Simulation summary

cubic CaO (burnt lime) [Fm-3m, #225] (tensile axis ∥ [100], all other σ_ij = 0) was studied in r2SCAN (remark: not checked against measurements; in r2SCAN an instability sets in before the peak), where its engineering tensile strain at the peak stress equals 17.5 %.